Calculated properties

With LDA, we obtain for a Sn-on-Ta substitution in TaSi₂ (tantalum disilicide) (P3₂12) (1 in 9) (remark: doubtful: it includes the strain energy of another functional's geometry) a substitutional energy of 5.24 eV. Calculations on SrPdAgAs2 (P4/nmm) with PET-OMat-S (machine-learned potential) yield a formation energy of -0.65 eV atom⁻¹. Calculations on neutral Mo on the Zr site (site 2 of 2) in Zr₃TiMo₂N₆ (P1̄) (36-atom cell) with HISS yield a mean density of states in a window of roughly ±0.4 eV centred on EF of 0.243 states/eV per atom. Calculations on the (110) surface plane of Pt₇Sn₃ (C2/m) (7.6 Å film) with PBEsol yield a surface formation energy of 1.58 J/m². With r2SCAN, we obtain for the (10-10) surface of ScGaAl2O6 (P-3m1) (8.2 Å film) a surface formation energy of 1.33 J/m². Calculations on neutral Pd on the Y site in Y₂Pd₂Ga₃ (C2/m) (28-atom cell, from the pure elements) with PET-OMat-S (machine-learned potential) yield an energy of formation of 1.32 eV. With AM05, we obtain for PdGeSe (Pca2₁) (remark: doubtful: it includes the strain energy of another functional's geometry) a formation energy of -0.44 eV atom⁻¹. With PET-OMAD-S (machine-learned potential), we obtain for the (001) surface plane of Pt₂Cu (Pnma) (12.2 Å film) a surface formation energy of 1.87 J/m². Calculations on a neutral Ba vacancy defect in BaPdGa (P6₃/mmc) (24-atom cell, from the pure elements) with r2SCAN yield an energy of formation of 2.79 eV. Calculations on BaSrPtGe (R3m) with mBEEF yield a mean density of states in a window of roughly ±0.2 eV centred on EF of 0.631 states/eV per atom and a ⟨vF⟩ of 3.119 10⁵ m/s. Calculations on Mg2GeO4 (Fd-3m) with DD-r²SCANH yield a calculated widest band gap in the vicinity of the Fermi level of 7.062 eV and a calculated E_gap (HOMO-LUMO) of 7.062 eV. In the lab, Mg2GeO4 (spinel, Fd-3m) shows an optical gap of 5.1 eV (film, spectroscopic ellipsometry). With r2SCAN, we obtain for the (100) surface plane of Y₂Pd₂Al (P4/mbm) (11.1 Å film) a surface formation energy of 1.44 J/m².